formula, case, theory, remark, O K-edge XAS peak cross-section (1st of 3 peaks) [Mb], peak absorption cross section at the oxygen K edge (2nd peak out of 3) [Mb], "σ_peak (O K-edge XAS, peak 3 of 3) [Mb]"
reduced-density amorphous InGaZnO4 (ρ = 5.53 g cm⁻³), "O atom (neighbours Ga at 1.85 Å (which has 4 O), Zn at 1.93 Å (4 O), In at 2.11 Å (5 O), Zn at 2.41 Å (5 O)), pristine structure from quench run 2, 1 eV line broadening, absolute energy scale set by the measured peak of ZnO", LAK with a full core hole on r2SCAN geometries, not checked against measurements; a learned potential made the glass, 0.76, 0.93, 0.86
"In-Ga-Zn oxide (amorphous, 1:1:2 metal atomic ratio)", "O atom (neighbours Ga at 1.89 Å (which has 4 O), Zn at 1.97 Å (5 O), Zn at 2.06 Å (4 O), In at 2.63 Å (6 O); 2.02 Å from the defect) at an O vacancy (charge +2; the missing O was bonded to 2 In and 2 Zn; nearest metals Zn at 2.0 Å, In at 2.4 Å, In at 2.4 Å, Zn at 3.0 Å and Ga at 3.4 Å), smeared by 1 eV, energy axis anchored to the peak position measured for ZnO", LAK with a full core hole on r2SCAN geometries, not checked against measurements; a learned potential made the glass; includes a lasting rearrangement of the glass, 0.83, 0.91, 0.39